Q: What does DFT-PBEsol give for the NbP(110) surface (I4$_{1}$md, tetragonal) (5.9 Å film)?
A: The work function Φ is 3.87 eV.

Q: What does DFT-PBEsol give for the BeZnSnGeP4(100) surface (I-4) (t_film = 5.4 Å) (remark: doubtful)?
A: The work function Φ is 4.80 eV.